DFT results

crystal  symmetry  system  theory  remark  result
HCHO on O-precovered Ir(111) (quarter monolayer, fcc hollows, 2×2 periodicity)  -  molecular adsorbate, areal density 0.98 nm⁻²  r2SCAN+rVV10  not checked against measurements; at best metastable, as a reacted form is lower in r2SCAN+rVV10  adsorption energy (negative if bound) -1.07 eV
the reaction AlH(N(CH3)3)* → AlH* + N(CH3)3* on Rh(111)  -  -  optB88-vdW//rev-vdW-DF2  the same calculation in rev-vdW-DF2 missed its lab check  transition-state energy relative to the adsorbed reactant 1.10 eV
the gas-phase ion-pair formation e⁻ + InH(NH3) → InH⁻ + NH3⁺ + e⁻  -  -  B2GP-PLYP-D3(BJ)//ωB97X-D3(BJ)  not checked against measurements  thermochemical onset at 0 K 10.18 eV
step in which adsorbed NH3 and adsorbed O react to give adsorbed NH2 and adsorbed OH on Ru(10-11)  -  -  harmonic transition-state theory on rev-vdW-DF2  this method missed its lab check on barriers  log10 of the forward rate coefficient in s⁻¹ per surface site at 200 °C, for unit coverages of the reactants 2.7; log10 of the forward rate coefficient in s⁻¹ per surface site at 300 °C, for unit coverages of the reactants 4.3; log10 of the forward rate coefficient in s⁻¹ per surface site at 400 °C, for unit coverages of the reactants 5.4; log10 of the reverse reaction rate per site in s⁻¹ at unit coverages and 300 °C 6.2
SiBr2Cl on a C54 TiSi2(131) surface terminated by both Si and Ti atoms (indexed with a < b < c)  -  -  rev-vdW-DF2  -  total net Bader charge summed over the adsorbate atoms -0.80 e; adsorbate-induced work function change, one adsorbate per 1.11 nm² 0.49 eV; highest unscaled harmonic adsorbate frequency ω_max 492 cm^-1
the aqueous cleavage of the Ta-O bond of TaO(OH)2-OTaO(OH)2 (a cluster model of Ta2O5) by HBr  -  3 further explicit waters, etchant at 1 mol/L, its parts already together, a path on which the metal first binds the new group  r2SCAN-D4/SMD//B3LYP-D4  this method missed its lab check; the change with temperature is unreliable; the metal has fewer neighbors than in many solids, so may react far more easily than its film; the metal may hold too few waters; ωB97M-V's barriers on metals are below measured ones; forms with a further bridge, which can be much lower, were left out  log10 of the Eyring rate constant per bond (s⁻¹) at 80 °C and 1 M preassociated etchant 3.7
gas-phase dissociative ionization e⁻ + HfI(NMe2)3 → Hf(NMe2)3 + I⁺ + 2 e⁻  -  -  PBE0-D3(BJ)//ωB97X-D3(BJ)  not checked against measurements; includes a large, rough spin-orbit shift  thermochemical onset at 0 K 14.62 eV
isolated neutral Ru–Ru atom pair  -  energies in the center-of-mass system, collision at zero impact parameter, lowest state found  scalar-relativistic MP2  not checked against measurements  classical turning point at 100 eV 1.113 Å; classical turning point at 300 eV 0.906 Å; classical turning point at 1000 eV 0.686 Å
gaseous CoCl2(NCMe)  -  name: (acetonitrile)dichlorocobalt  ωB97M-V without VV10//ωB97X-D3(BJ)  -  μ_tot 9.43 D
Cl on the Al site at the (112)[1-10] symmetric tilt grain boundary in θ-CuAl2  -  one segregated atom for every 0.83 nm² of boundary  r2SCAN  not checked against measurements; the fracture surfaces are metastable  change in ideal work of separation per segregant atom, Rice-Wang thermodynamic model, segregant at its most favourable site on either fracture surface (negative if embrittling) -2.86 eV; Δ(2γ_int), solute at its most stable site on either fracture surface -0.55 J/m²; ΔE_seg,surf vs substitutional site in bulk CuAl2, most stable site on either fracture surface, negative if bound -3.73 eV
amorphous In-Ga oxide (In:Ga = 1:5)  -  Ga atom (neighbours O at 1.81, 1.86 and 1.87 Å; nearest metal Ga at 2.69 Å; 1.21 Å from the defect) at an O vacancy (charge +1; the missing O was bonded to 3 Ga; nearest metals Ga at 1.2 Å, Ga at 1.8 Å, Ga at 3.3 Å, Ga at 3.6 Å and Ga at 3.6 Å)  HSE06 on r2SCAN geometries  not checked against measurements; a learned potential made the glass; this method's Ga and In couplings were 30 to 70% too small in two measured radicals; the isotropic part lacks core polarization; this form is never the stable one in HSE06  isotropic component of the ⁶⁹Ga hyperfine coupling tensor 1188 MHz; ⁶⁹Ga principal HFCC (smallest in magnitude) 1141 MHz; intermediate-magnitude ⁶⁹Ga A-tensor principal component 1146 MHz; principal ⁶⁹Ga HFCC (largest in magnitude) 1277 MHz
Al4Zr5  P63/mcm  -  rev-vdW-DF2  -  phonon cutoff frequency ν_max, excluding LO–TO splitting 330 cm^-1; ZPE 0.035 eV atom⁻¹; molar vibrational entropy at 298 K (per mole of formula units) 278.0 J/(mol K)